formula  symmetry  system  method  remark  result
monoclinic La₂Zn₂Al₃  No. 11  neutral zinc vacancy defect (Vac_Zn), supercell size: 28 atoms, reference: pure elements  PBEsol  -  formation energy 1.40 eV
monoclinic CsAuSe₃  No. 15  (001) face, d_slab = 3.5 Å  r²SCAN  -  CBM depth below vacuum 2.96 eV
Ca2SnSe4  Pbam  (010) surface, 11.7 Å film  r²SCAN  -  calculated Eg 0.88 eV
MnPdS2  R-3m  -  N12  -  density of electronic states g(E) within roughly 0.2 eV on either side of the Fermi level 0.695 states/eV per atom; average Fermi velocity 2.276 10⁵ m/s; spin polarization near the Fermi level -12.34 %; largest on-site spin moment 2.530 μB
orthorhombic NbNi₄  No. 74  (001) face, d_slab = 12.2 Å  MACE-MPA-0 (machine-learned potential)  -  specific surface energy 2.10 J/m²
cubic NbRuCu₄  No. 216  -  r2SCAN+rVV10  -  density of electronic states g(E) within roughly 0.4 eV on either side of the Fermi level 0.566 states/eV per atom
monoclinic GeSi₄C₂  No. 8  aluminum-on-silicon substitution (Al_Si) (site 5 of 8), 1 of 24 replaced  AM05  -  density of electronic states g(E) within roughly 0.4 eV on either side of the Fermi level 0.202 states/eV per atom
hexagonal Ta₂MoN₃  No. 189  neutral tantalum on the molybdenum site (Ta_Mo), supercell size: 36 atoms, reference: pure elements  HSE06  doubtful: it includes the strain energy of another functional's geometry  formation energy -2.76 eV
tetragonal RuAuZn₂  No. 123  neutral gold on the ruthenium site (Au_Ru), 32-site supercell  r2SCAN+SOC  -  density of electronic states g(E) within roughly 0.4 eV on either side of the Fermi level 0.327 states/eV per atom
tetragonal Mg₂Ag₂In  No. 127  (100) face, d_slab = 3.8 Å  PBEsol  -  workfunction 3.85 eV
MnAl5  P-62m  (10-10) surface, 16.2 Å film  r²SCAN  -  workfunction 3.78 eV
hexagonal Ca₃N  No. 193  neutral interstitial hydrogen (Hᵢ), Ca-rich environment, 24 atoms per supercell  SOGGA  doubtful: it includes the strain energy of another functional's geometry  formation energy -0.61 eV
cubic Cr₄AgZnSe₈  No. 216  -  r²SCAN  -  density of electronic states g(E) within roughly 0.4 eV on either side of the Fermi level 0.306 states/eV per atom; spin polarization near the Fermi level 48.84 %; largest on-site spin moment 3.029 μB
orthorhombic NaLi₂Ba₃SbBi₂  No. 38  -  PBEsol  -  average distance d_avg from Li to the 12 nearest atoms 3.561 angstrom
orthorhombic PbSi₂Ge₃  No. 20  -  r²SCAN  -  calculated Eg 0.26 eV
D019 Ti₃Sn  No. 194  (101̄0) face, d_slab = 15.2 Å  PBEsol  -  specific surface energy 1.74 J/m²